With r²SCAN on HSE06 geometries, we obtain for nitrogen incorporated on the oxygen sublattice complexed with magnesium incorporated on the hafnium sublattice in monoclinic HfO2 (space group P21/c) (charge +2, spin 1/2, on the O site with 3 Hf at a mean 2.08 Å, about C1 symmetry, nucleus: Hf with 6 O at 2.00 to 2.26 Å and 1 N at 2.61 Å, 2.61 Å from the atom with the most spin) a net spin on the atom (in its Voronoi cell) of 0.023 electrons.
Calculations on wurtzite-type AlN with boron substituted on 6.25% of the cation sites (stress-free, one quasi-random Al45B3N48 cell) with r²SCAN+rVV10 yield a volume per cation site of 20.12 Å³, a c/a ratio of 1.603 and a mean internal parameter u of 0.3813.
Calculations on gaseous IrOCl4⁺ (singlet, rearranged, cation of: tetrachlorooxoiridium) with ωB97X-D3(BJ) yield a zero-point energy of 0.235 eV, a lowest harmonic wavenumber of 43 cm-1 and a highest harmonic wavenumber of 1097 cm-1.
With r²SCAN, we obtain for an O atom (bonded to 4 Zn at 1.90 to 2.01 Å) in amorphous oxide with a metal composition of In:Ga:Zn = 1:1:4 (defect-free, quenched sample 3) (remark: such values missed their lab check; a learned potential made the glass) a quadrupole coupling C_Q of ¹⁷O of -1.38 MHz and a field-gradient asymmetry η of 0.67.
With r²SCAN ΔSCF on HSE06 geometries, we obtain for an Al atom (bonded to 6 O at 1.88 to 2.15 Å; 4.5 Å into the amorphous Al2O3 from the interface) in a stack of orthorhombic HfO2(100)/amorphous Al2O3 stack (remark: atoms' shifts narrowly missed their lab check; one small model of the interface; the frozen core made Al's shifts 12% off in test molecules) a core-level Al 2p binding-energy shift (relative to the mean line inside the amorphous Al2O3) of 0.51 eV.
With r²SCAN, we obtain for an In atom (bonded to 4 O; to 5 O without the defect; 3.46 Å from the defect) at interstitial H (charge -1; as a hydroxyl; nearest metals In at 2.7 Å, In at 2.7 Å, In at 3.0 Å, In at 3.3 Å and In at 3.5 Å) in amorphous oxide with a metal composition of In:Ga:Zn = 3:1:1 (remark: such values missed their lab check, which had only other elements; a learned potential made the glass; it may ionize in a larger cell; metals trap two of the electrons, and in HSE06 such forms are almost never as stable as charge +1) a quadrupole coupling C_Q of ¹¹⁵In of -224 MHz and a field-gradient asymmetry η of 0.85.
Calculations on the etch step (*Ge)(*GeF)(*Si)SiF + HF(g) → (*Ge)(*GeF)SiF2 + *SiH (HF breaking the Si-Si back bond) on Si0.5Ge0.5(100)-(2×1), with one F on each dimer atom (at the Si that starts bonded to F at 1.59, Si at 2.35, Ge at 2.39 and Ge at 2.47 Å, whose 2.35 Å bond breaks, 1.22 nm² cell) with r²SCAN+rVV10 (remark: one random arrangement of the alloy) yield a change in the cell's outward dipole (at the transition state, from the surface before the step) of 0.08 e Å, a Hirshfeld charge of the reacting F atom (at the transition state) of -0.04 e, a Hirshfeld charge of the reacting H atom (at the transition state) of 0.11 e and a change in the cell's outward dipole (with the products adsorbed, from the surface before the step) of 0.01 e Å.
With CCSD(T)//ωB97X-D3(BJ), we obtain for the ionizing electron–SiCl2(AsH3) collision in the gas phase that yields the SiCl2 cation, a neutral AsH3 fragment and 2 free electrons (remark: not checked against measurements) a thermochemical threshold energy at 0 K of 9.75 eV.
With ωB97X-D3(BJ), we obtain for gaseous AgI⁻ (doublet, anion of: silver monoiodide) a Ag-I distance of 2.711 Å.
With r²SCAN + Boltzmann transport with a constant relaxation time, we obtain for BaCd2 (space group Imma) (r2SCAN structure, axes a < b < c) (remark: this method missed its lab check on Hall coefficients for a constant mean free path; the mean Hall coefficient's sign depends on the scattering that is assumed) an ordinary weak-field Hall coefficient at 295 K (negative if electron-like) (field along a) of -0.829 ×10⁻¹⁰ m³/C, an ordinary weak-field Hall coefficient at 295 K (negative if electron-like) (field along b) of 14.6 ×10⁻¹⁰ m³/C, an ordinary weak-field Hall coefficient at 295 K (negative if electron-like) (field along c) of 3.54 ×10⁻¹⁰ m³/C and an ordinary weak-field Hall coefficient at 295 K (negative if electron-like) (averaged over directions) of 5.78 ×10⁻¹⁰ m³/C.
With transition-state theory on HSE06-D3(BJ)//r²SCAN+rVV10, we obtain for H2 adsorbed on Cu2O(100) with 5.6 bridging OH per nm² (a model of copper's native oxide), carrying the product of Mo(CO)6 → Mo(CO)5* + CO (1.43 nm² cell) (remark: not checked against measurements) a Arrhenius activation energy of molecular desorption (250 °C) of 0.02 eV, a log10 of the rate constant of molecular desorption in s⁻¹ (150 °C) of 11.8, a log10 of the rate constant of molecular desorption in s⁻¹ (250 °C) of 11.9, a log10 of the rate constant of molecular desorption in s⁻¹ (350 °C) of 11.9 and a log10 of the rate constant of molecular desorption in s⁻¹ (450 °C) of 11.9.
Calculations on the gas-phase ion-pair formation e⁻ + 4-MeOC6H4NH2 → C6H6N⁺ (SMILES Nc1cc[c]cc1) + OCH3⁻ + e⁻ (parent molecule: 4-methoxyaniline) with ωB97M-V//ωB97X-D3(BJ) (remark: not checked against measurements) yield a thermochemical threshold energy at 0 K of 10.38 eV.
Calculations on the gas-phase dissociative ionization e⁻ + InMe(NHMe) → InMe⁺ + NHMe + 2 e⁻ with B2GP-PLYP-D3(BJ)//ωB97X-D3(BJ) (remark: not checked against measurements) yield a thermochemical threshold energy at 0 K of 8.62 eV.
With RPBE//rev-vdW-DF2, we obtain for SiH3I on the Si/Ti-terminated (0001) surface of Ti5Si3 (remark: the same calculation in rev-vdW-DF2 missed its lab check on binding energies; its magnetic state may differ from rev-vdW-DF2's; the program warned about an electronic state; an adsorbate has partly split) a harmonic free energy of adsorption at 10 Pa (200 °C) of -0.60 eV, a harmonic free energy of adsorption at 10 Pa (300 °C) of -0.34 eV and a harmonic free energy of adsorption at 10 Pa (400 °C) of -0.08 eV.
With ωB97M-V/SMD//B3LYP-D4, we obtain for the aqueous cleavage of the Si-O bond of Si((CH2)3NH2)(OH)2-OSiH3 (a cluster model of a low-k film or a silane's monolayer) by HF with H3O⁺ (3 further explicit waters, etchant at 1 mol/L, its parts already together, associative path) (remark: this method missed its lab check) a gas-phase electronic part of the Gibbs energy barrier at 25 °C of -12.7 kJ/mol, a continuum solvation part of the Gibbs energy barrier at 25 °C of 54.1 kJ/mol, a zero-point part of the Gibbs energy barrier at 25 °C of 0.5 kJ/mol, a thermal enthalpy part of the Gibbs energy barrier at 25 °C of -2.1 kJ/mol and an entropic (-TΔS) part of the Gibbs energy barrier at 25 °C of 4.0 kJ/mol.
With r²SCAN+rVV10, we obtain for wurtzite-type GaN with lanthanum substituted on 16.7% of the cation sites (stress-free, one quasi-random Ga40La8N48 cell) a volume per cation site of 25.34 Å³, a c/a ratio of 1.609 and a mean internal parameter u of 0.3801.